{"formula": "HfNbO₄ (hafnium niobium oxide)", "sg": "#115", "case": "In incorporated on the Nb sublattice, site fraction 1/4", "xc": "DFT (PBE)", "remark": "doubtful: it includes the strain energy of another functional's geometry", "substitutional energy [eV]": 0.44}
{"formula": "intermetallic FeCo₂Ni", "sg": "#123", "xc": "DFT (PBEsol)", "net magnetization [μ_B/atom]": 1.60}
{"formula": "InAl₂As₃ (indium aluminum arsenide)", "sg": "#156", "xc": "DFT (PBEsol)", "V/N [Å³/atom]": 24.6}
{"formula": "rock-salt CsBr", "sg": "Fm-3m", "xc": "DFT (PBEsol)", "B0 [GPa]": 13, "measured": "CsBr (CsCl structure, Pm-3m): bulk modulus = 15.93 GPa (298 K, from single-crystal elastic constants)"}
{"formula": "(112̄0) AlIn₂P₂Sb surface", "sg": "#164", "case": "d_slab = 5.7 Å", "xc": "DFT (PBEsol)", "vacuum work function [eV]": 4.43}
{"formula": "intermetallic Sc₂Ni₂Sn", "sg": "#127", "xc": "r2SCAN meta-GGA", "density of states N(E) averaged over approximately EF ± 0.2 eV [states/eV per atom]": 0.629}
{"formula": "Sn2PbSi", "sg": "P21/m", "case": "(010) surface, 4.4 Å film", "xc": "DFT-LDA", "vacuum work function [eV]": 4.38}
{"formula": "TiMoN", "sg": "I41md", "xc": "DFT (PBE)", "density of states N(E) averaged over approximately EF ± 0.2 eV [states/eV per atom]": 0.821}
{"formula": "Mo₂S₇SeSn₂", "sg": "#6", "xc": "PBE+D3(BJ)", "unit-cell edge length a [angstrom]": 6.581, "lattice parameter b [angstrom]": 3.399, "c-axis length [angstrom]": 10.83}
{"formula": "Se₂TaTe₂W", "sg": "#156", "xc": "DFT-LDA", "density of states N(E) averaged over approximately EF ± 0.4 eV [states/eV per atom]": 0.439}
{"formula": "(0001) ilmenite MgO₃Ti surface", "case": "d_slab = 4.6 Å", "xc": "r2SCAN meta-GGA", "specific surface energy [J/m2]": 1.25}
{"formula": "GeNi₂Si", "sg": "#11", "xc": "DFT (PBEsol)", "V/N [Å³/atom]": 12.5}
{"formula": "VO₂ (vanadium oxide)", "case": "(100) film, thickness: approx. 11 Å", "xc": "DFT (PBE)", "density of states N(E) averaged over approximately EF ± 0.2 eV [states/eV per atom]": 0.653}
{"formula": "intermetallic PtNi₂Cu₂Al₅", "sg": "#156", "case": "neutral Al-on-Cu antisite defect (next to 7 Al, 3 Cu and 1 Pt), relative to the pure elements, supercell of 30 atoms", "xc": "r2SCAN meta-GGA", "remark": "doubtful: it includes the strain energy of another functional's geometry", "E_form [eV]": -0.16}
{"formula": "cubic O₃SrTi", "sg": "#221", "case": "Ba incorporated on the Sr sublattice, site fraction 1/8", "xc": "DFT (PBE)", "theoretical max. energy gap near EF [eV]": 1.826, "theoretical energy of the lowest unoccupied state relative to the highest occupied state [eV]": 1.826, "measured": "undoped O3SrTi (cubic perovskite, Pm-3m): band gap = 3.2 eV"}
{"formula": "Ba₂AgSb (barium silver antimonide)", "sg": "#225", "case": "(110) slab, d_slab = 11.8 Å", "xc": "PBE+D3(BJ)", "specific surface energy [J/m2]": 0.74}